At the DFT (r2SCAN) level, W3Al4Ge2 [C2] shows a single-crystal elastic constant C44 of 66.1 GPa, a single-crystal elastic constant C55 of 78.3 GPa, a single-crystal elastic constant C66 of 137 GPa, a single-crystal elastic constant C15 of -1.0 GPa, a single-crystal elastic constant C25 of 3.5 GPa and a single-crystal elastic constant C35 of 19.5 GPa.

According to DFT (r2SCAN), Ca₂PtO₄ [Imma, No. 74] has an electron effective mass along [100] of 0.70 m_e, an electron m* (∥ b) of 1.5 m_e and an effective electron mass in the c direction of 4.0 m_e.

At the DFT (r2SCAN) level, Na₂Cu₂PuS₄ [C2/m, No. 12] shows a shortest Cu–S bond length of 2.30 angstrom, a shortest Pu–S bond length of 2.70 angstrom and a shortest Na–S bond length of 2.91 angstrom.

According to r²SCAN+rVV10, Ag₄MnTe₄ [I-42m, No. 121] has a cell volume per atom of 28.4 A^3/atom.

According to DFT (r2SCAN), AgTa₃S₆ [P6₃/mcm, No. 193] has a shortest Ta–S bond length of 2.47 angstrom and a shortest Ag–S bond length of 2.69 angstrom.

According to r²SCAN+U, Tutton's salt Cs₂Fe(SO₄)₂·6H₂O has a number of electrons in occupied 3p states per S atom of 1.2, a mean energy of the filled sulfur 3p states measured from the valence band edge of -7.48 eV, a number of electrons in occupied 2p states per O atom of 5.0 and a mean energy of the filled oxygen 2p states measured from the valence band edge of -4.90 eV.

According to DFT (r2SCAN), Y₈SiSe₃S₃ [R-3m, No. 166] (remark: metallic, and in good metals electrons carry most of the heat) has a B/G ratio of 1.62, a longitudinal wave velocity of 5.35 km/s, a shear sound velocity of 3.11 km/s, a vm of 3.45 km/s, a T_Debye of 356 K and an amorphous limit of the lattice thermal conductivity of 0.77 W/(m·K).

According to r²SCAN+U+rVV10, NaIn₃Cr₂Cl₉ [C2/m, No. 12] has a shortest Cr–Cl bond length of 2.33 angstrom, a shortest Na–Cl bond length of 2.62 angstrom and a shortest In–Cl bond length of 3.27 angstrom.